Calculated properties

## GeSi9 (R3m), neutral Ge-on-Si antisite (site 3 of 9), 30-atom cell
DFT (PBEsol) results
average nearest-neighbor outward relaxation at the defect site: 0.038 angstrom
maximum displacement of a host atom from its unrelaxed position: 0.040 angstrom

## TiVO4 (Cmmm), neutral O vacancy (next to 2 Ti and 1 V), 24-atom cell
DFT (PBEsol) results
average nearest-neighbor outward relaxation at the defect site: 0.274 angstrom
maximum displacement of a host atom from its unrelaxed position: 0.301 angstrom

## 2H-BaCoO3 (No. 194), v_O^{0} center, calculated in a cell of 30 atoms
DFT (r2SCAN) results
average nearest-neighbor outward relaxation at the defect site: 0.107 angstrom
maximum displacement of a host atom from its unrelaxed position: 0.156 angstrom

## Si2CGe (P3m1), neutral Ge vacancy, 36-atom cell
DFT (r2SCAN) results
average nearest-neighbor outward relaxation at the defect site: -0.388 angstrom
maximum displacement of a host atom from its unrelaxed position: 0.516 angstrom

## AgCuAl (No. 156), v_Al^{0} center, calculated in a cell of 27 atoms
DFT (PBEsol) results
average nearest-neighbor outward relaxation at the defect site: -0.032 angstrom
maximum displacement of a host atom from its unrelaxed position: 0.082 angstrom

## ZrTi4N5 (R-3m), neutral Zr vacancy, 40-atom cell
DFT (PBEsol) results
average nearest-neighbor outward relaxation at the defect site: 0.029 angstrom
maximum displacement of a host atom from its unrelaxed position: 0.073 angstrom

## Sb4Se3Te3 (No. 2), v_Te^{0} center (6-fold site), calculated in a cell of 30 atoms
DFT (PBEsol) results
average nearest-neighbor outward relaxation at the defect site: -0.167 angstrom
maximum displacement of a host atom from its unrelaxed position: 0.303 angstrom

## HfMoN2 (No. 187), Mo_Hf^{0} center, calculated in a cell of 32 atoms
DFT (PBEsol) results
average nearest-neighbor outward relaxation at the defect site: -0.056 angstrom
maximum displacement of a host atom from its unrelaxed position: 0.229 angstrom

## Ta4MnS8 (No. 194), Mn_Ta^{0} center (site 2 of 2), calculated in a cell of 26 atoms
DFT (PBE) results
average nearest-neighbor outward relaxation at the defect site: -0.109 angstrom
maximum displacement of a host atom from its unrelaxed position: 0.109 angstrom

## Mo2SSe3 (No. 164), v_S^{0} center, calculated in a cell of 36 atoms
PBE+D3(BJ) results
average nearest-neighbor outward relaxation at the defect site: 0.018 angstrom
maximum displacement of a host atom from its unrelaxed position: 0.117 angstrom

## α′-Ag3In (Pm-3m), neutral In-on-Ag antisite, 32-atom cell
DFT (PBE) results
average nearest-neighbor outward relaxation at the defect site: 0.038 angstrom
maximum displacement of a host atom from its unrelaxed position: 0.084 angstrom

## HfTiSi4 (Amm2), neutral Si vacancy (site 3 of 4), 30-atom cell
DFT (PBEsol) results
average nearest-neighbor outward relaxation at the defect site: -0.017 angstrom
maximum displacement of a host atom from its unrelaxed position: 0.087 angstrom